Computed values

Formula  Space group  Case  Method  Remark  Result
hydroxylated anatase TiO2(001), with 4.7 terminal OH per nm²  -  surface O atom (bonded to H and Ti, and to Hf of the adsorbate; 0.5 Å above the adsorbate-free surface's top heavy atom) beside intact adsorbed HfCl4, coverage 0.78 per nm²  PBEsol ΔSCF on r²SCAN+rVV10 geometries  its lab check passed, but had no case like this; the real surface's full reconstruction is left out  O 1s core ionization energy (relative to the vacuum level of the surface with no adsorbate, calibrated using one experimental peak) 537.57 eV; O 1s relative binding energy (substrate line set to zero) 1.89 eV
product complex for the gas-phase ligand-exchange reaction WBr5 + GeH4 → WHBr4 + GeH3Br  -  multiplicity: doublet  PBE0-D3(BJ)//ωB97X-D3(BJ)  not checked against measurements; strong spin-orbit coupling is left out  enthalpy change from the free reactants at 298 K -22.1 kJ/mol
4H-SiC  -  As_Si–Mg_Si, 4H polytype, charge -1, C1 symmetry, local vibrational mode: the highest of 5, mostly of atoms other than the defect's Mg  RPBE at r²SCAN's lattice  the structure may be metastable in r2SCAN; may lie within the host's longitudinal optical band  harmonic wavenumber ν̃ 960 cm-1
F-43m AlSb host with magnesium incorporated at 1.56% of the aluminum lattice positions (2.7×10²⁰ cm⁻³)  -  periodic dopant array, charge state q = 0, cell fixed to the undoped r2SCAN+rVV10 lattice, no SOC  TASK on r²SCAN geometries  the same calculation in HSE06 missed its lab check  rigid-band m*_opt of the dopant-free host at matched hole concentration 0.394 mₑ; unscreened plasma frequency ħω_p (rigid-band model of the undoped host, same hole density) 0.967 eV
reaction IrCl(CO)3* → IrCl(CO)2* + CO* on Si-terminated IrSi(011) (axes b < a < c) precovered with 7.6 Si per nm²  -  A = 1.57 nm²  harmonic transition-state theory on RPBE//rev-vdW-DF2  only an estimate, as no saddle converged; may be too fast, as any rise to the separated fragments isn't counted  log10 of the probability of reaction per surface impingement from the gas at 300 °C 0.0
Al substituting for Zr near the a-ZrO2/a-Al2O3 interface  -  within a-ZrO2, 0.7 Å beyond interface 1, first shell of 7 O  HISS  one site in one model; shallow levels aren't counted; includes a wider rearrangement of the stack  most stable defect charge state with the Fermi energy at the amorphous ZrO2 valence-band edge 1 e; stable charge state at the CBM of amorphous ZrO2 -1 e
rearranged form of amorphous Si3N4 with NH2 and NH, then modified (added HCl: 3.4 per nm²)  -  recoil ejection of NH3 from the surface, kick along the outward normal to the group NH3 as a whole, which has 1 N-Si bond to the surface and whose N lies 2.00 Å below the highest atom, 1.16 nm² cell at 0 K, one trajectory after a recoil of 4.206 eV  r²SCAN molecular dynamics  may be off, as the trajectory didn't conserve energy well; a learned potential made the glass  ΔE_pot at 125.02 fs 3.15 eV
uncovered (110) face of tungsten  -  Cl atom (in Cl3W; bonded to W, and to 2 W of the surface) of the adsorbed product of the step WCl4* → WCl3* + Cl* (earlier: WCl5 dissociates at its bond to Cl), coverage 0.88 × 10¹⁴ cm⁻²  r²SCAN+rVV10  the product may have lower forms  Cl-W bond distance 2.55 Å; distance from Cl to the nearest surface W atom 2.56 Å; d_max(Cl–W_surf) 2.65 Å; height above the topmost non-hydrogen atom of the adsorbate-free surface 2.2 Å
HfZrO4  Pc  C on O's site next to Ti on Hf's site, polar orthorhombic phase, Hf and Zr in alternate (001) planes, charge -1, spin 1/2, on the O site with 2 Hf and 1 Zr at a mean 2.11 Å, about C1 symmetry, nucleus: Zr with 6 O at 2.03 to 2.32 Å and 1 C at 2.27 Å, 2.27 Å from the atom with the most spin  PBEsol on HSE06 geometries  hardly checked against measurements for such a metal; this charge is never the stable one; the isotropic part lacks core polarization  ⁹¹Zr anisotropic hyperfine coupling constant b (A∥ = a + 2b) -1.92 MHz
gas-phase oxidative-addition pathway from CoCl2 + CH3OH to CoH(CH3O)Cl2  -  -  transition-state theory with Eckart tunneling on ωB97M-V//ωB97X-D3(BJ)  this method missed its lab check on rates; needs a change of spin, so may be far slower; may be far slower at low pressure; a path in another spin may be far faster  log_10(k/cm³ molecule⁻¹ s⁻¹) for the S = 1/2 pathway at 100 °C and p → ∞ -51.1; log_10(k/cm³ molecule⁻¹ s⁻¹) for the S = 1/2 pathway at 200 °C and p → ∞ -43.1; log_10(k/cm³ molecule⁻¹ s⁻¹) for the S = 1/2 pathway at 300 °C and p → ∞ -37.8; log_10(k/cm³ molecule⁻¹ s⁻¹) for the S = 1/2 pathway at 400 °C and p → ∞ -34.1
Ta(CH3)3Cl2 adsorbed on the CH3-precovered Si-terminated TaSi2(10-12) surface (6.5 CH3/nm²)  -  A = 1.53 nm²  rev-vdW-DF2  the surface itself rearranges  q_ads (Bader) -0.07 e; change in work function due to adsorption 0.04 eV; highest harmonic wavenumber of the adsorbate 3028 cm-1
GaN  -  Sn_Ga–H_i, energetically preferred configuration in each charge state  HSE06  the pair may not be bound; not checked against measurements  lowest principal value of the force dipole tensor at defect charge q = +2, Fermi level at the top of the valence band (positive when it dilates the crystal) 10.8 eV; P2 (principal elastic dipole components ordered P1 ≤ P2 ≤ P3, positive = expansive), q = +2, EF = E_VBM 13.7 eV; largest eigenvalue of the defect force-dipole tensor at charge +2, with the Fermi level at the valence band edge (positive when the defect expands the lattice) 17.7 eV
InMe3 adsorbed on bare rutile GeO2(110)  -  coverage 0.93 per nm², reacted: split into InC2H6 (on O) and CH3 (on Ge), 1 In-C bond opened  r²SCAN+rVV10  -  shortest bond from adsorbate In to surface O 2.26 Å; shortest bond from adsorbate C to surface Ge 1.93 Å
polar orthorhombic (Pca21) HfO2 with Ti on 6.25% of the cation sites  -  (001) film at +1% biaxial strain, one quasi-random Hf30Ti2O64 cell, uniform polarization reversal with oxygen crossing the cation planes, through Pbcm  LDA  the same calculation in r2SCAN+rVV10 missed its lab check; real films switch at far lower fields  intrinsic coercive field from max. dE/dP along the path, forward switching 17.3 MV/cm; Ec,int from the path's maximum slope, backward direction 17.0 MV/cm
bilayer of WSiGeN4 (N-Si-N-W-N-Ge-N from the bottom) on WSiGeN4 (N-Ge-N-W-N-Si-N from the bottom) with its upper layer shifted 5/12 of the cell's long diagonal from AbBcBbA AbBcBbA stacking  -  sites lettered from the bottom, anions in capitals, AbBcBbA BcCaCcB is at 1/3  r²SCAN+rVV10  not checked against measurements  relative energy with respect to AbBcBbA BcCaCcB stacking 8.08 meV per unit cell; interlayer distance between facing atomic planes 3.025 Å; ΔV (top vacuum − bottom vacuum) 108.7 mV
hydroxylated m-ZrO2(-111) slab with 4.5 bridge-bonded OH per nm² of surface  -  F atom (bonded to C; one of 7 alike) of intact adsorbed octafluorocyclobutane, coverage 0.75 × 10¹⁴ cm⁻²  HSE06 ΔSCF on r²SCAN+rVV10 geometries  not checked against measurements  F 1s BE shift (reference: F attached to C in C4F8 vapor) -0.51 eV
α-quartz SiO2  -  C_O–Mg_Si, energetically preferred configuration in each charge state  r2SCAN  the spin is unsure; the supercell may bias an open shell's anisotropy; not checked against measurements  minimum principal component of the elastic dipole tensor for q = 0 (positive = expansive) -13.3 eV; middle principal value of the elastic dipole tensor Pij at q = 0 (positive = expands the crystal) 0.4 eV; highest principal component of the elastic dipole tensor, P_max (charge state 0, positive for expansion of the host) 12.7 eV
oxygen vacancy (V_O) in amorphous indium tungsten oxide with In:W = 14:1  -  mean over sites, EF = Ec, versus ½O2  DD-PBE0  a learned potential made the glass; not checked against measurements; single trapped electrons weren't searched, and may be lower in hybrids; some of its traps are shallow in r2SCAN, and may ionise in a larger cell; at some sites another trap is over 1 eV lower  energy of formation for charge state 0 3.39 eV
gaseous Se(NHMe)(NEtMe)  -  name: (ethylmethylamido)(methylamido)selenium  ωB97M-V without VV10//ωB97X-D3(BJ)  not checked against measurements  average static electronic dipole polarizability 14.5 Å^3
HfO2(-111) (monoclinic, fluorinated surface, 18.3 F/nm²)  -  ligand transfer F* + TiCl4 → Cl* + TiFCl3, which hands Cl to a top Hf atom (originally bonded to 5 F and 3 O; already with 1 Cl in place of as many F), cell area 1.31 nm²  r²SCAN+rVV10  not checked against measurements; the ligand ends on another atom; the starting surface has a lower form; the surface is metastable, as it has a lower form  ΔE_reaction, most strongly bound state found to noninteracting products 1.26 eV
O_i in a-In-Ga-Zn-O (In:Ga:Zn = 1:2:1)  -  at a site where it rests at charge 0 as a peroxide ion, with O bonded to Ga at 1.91 Å, Zn at 1.94 Å, and O bonded to Ga at 1.87 Å, Fermi level at the conduction band minimum, against ½O2  DD-PBE0  a learned potential made the glass; not checked against measurements, and a related check on crystals missed; one site in one model; includes a lasting rearrangement of the glass  energy of formation for charge state -2 -2.38 eV
C  Fd-3m  Al_C–S_C, energetically preferred configuration in each charge state  HSE06  -  ΔEf (q = -1, EF = E_VBM) at a hydrostatic volume change ΔV/V0 = -1.5% 834 meV; ΔEf (q = -1, EF = E_VBM) at a hydrostatic volume change ΔV/V0 = +1.5% -818 meV; change in defect formation energy at -2% biaxial strain in the (001) plane, most favorable orientation, charge state -1, Fermi level at the VBM 1525 meV; change in defect formation energy at +2% biaxial strain in the (001) plane, most favorable orientation, charge state -1, Fermi level at the VBM -2704 meV; formation enthalpy change of the defect in charge state -1 with uniaxial loading along [110] to -1% strain, preferred orientation, Fermi energy at the valence-band edge 258 meV; formation enthalpy change of the defect in charge state -1 with uniaxial loading along [110] to +1% strain, preferred orientation, Fermi energy at the valence-band edge -972 meV
Ti2N  P42/mnm  dissolved Pd, rich limits set by the pure elements or spontaneous vacancies, ignoring other compounds  optB86b-vdW on r²SCAN geometries  not checked against measurements  activation energy for interstitial diffusion at equilibrium under Ti-rich conditions, referenced to the most stable site 1.34 eV; activation energy for interstitial diffusion at equilibrium under N-rich conditions, referenced to the most stable site 3.52 eV
zinc-blende InP  F-43m  Mg on In's site next to P on In's site, charge +1, Cs symmetry, local vibrational mode: the 12th highest of 12 found about its light atoms, in a phonon gap  r2SCAN  further local modes may be missing  highest proportion of the mode's vibrational kinetic energy localised on any one of the 3 P neighbours 2.27 Å from the P of the defect 0.23; mode kinetic energy fraction on the defect P 0.22; proportion of the mode's vibrational kinetic energy localised on one P neighbour 2.27 Å from the P of the defect (2nd highest of 3 such neighbours) 0.12; proportion of the mode's vibrational kinetic energy localized on one P neighbor 2.27 Å from the P of the defect (3rd highest of 3 such neighbors) 0.05; squared amplitude of the mode's normalized mass-weighted eigenvector on one P atom 2.23 Å from the defect's P 0.04; tilt of the defect P atom's oscillation direction away from ⟨110⟩ 15 °